Simulation summary

According to HSE06+D3, RhVS4 (space group Pnma) has an atomic volume of 15.9 Å^3/atom.
At the r²SCAN level, MgTa2N4 (space group P2/c) shows an atomic volume of 12.1 Å^3/atom.
According to r²SCAN, Mg3W5Ag2 (space group P4/nmm) has an atomic volume of 17.3 Å^3/atom.
At the r²SCAN level, V3W5Cu2 (space group P4mm) shows an atomic volume of 14.2 Å^3/atom.